According to Boltzmann equation in PET-MAD, on a structure that the potential relaxed and DFT didn't, RbGaSnO4 [P21/m] (temperature: 300) has a MLIP-BTE ⟨κ_lat⟩ at 300 K of 3.52 W/mK, a lattice thermal conductivity along the most conductive direction at 300 K from the Boltzmann transport equation with a machine-learned potential of 4.89 W/mK, a lowest directional lattice thermal conductivity at 300 K from the Boltzmann transport equation with a machine-learning interatomic potential of 1.40 W/mK, a lattice thermal conductivity anisotropy ratio κ_max/κ_min at 300 K (BTE, machine-learned potential) of 3.50, a directionally averaged lattice thermal conductivity κL of the isotopically pure crystal at 300 K from the phonon BTE with an ML potential of 3.56 W/mK and an average phonon linewidth as a percentage of frequency at 300 K from a BTE calculation with a machine learning potential (MLP) of 3.2 %.
According to Boltzmann equation in PET-MAD, on a structure that the potential relaxed and DFT didn't, RbSbO2 [C2/c, no. 15] (temperature: 300) has a MLIP-BTE ⟨κ_lat⟩ at 300 K of 1.37 W/mK, a lattice thermal conductivity along the most conductive direction at 300 K from the Boltzmann transport equation with a machine-learned potential of 2.59 W/mK, a lowest directional lattice thermal conductivity at 300 K from the Boltzmann transport equation with a machine-learning interatomic potential of 0.49 W/mK, a lattice thermal conductivity anisotropy ratio κ_max/κ_min at 300 K (BTE, machine-learned potential) of 5.26, a directionally averaged lattice thermal conductivity κL of the isotopically pure crystal at 300 K from the phonon BTE with an ML potential of 1.37 W/mK and an average phonon linewidth as a percentage of frequency at 300 K from a BTE calculation with a machine learning potential (MLP) of 5.3 %.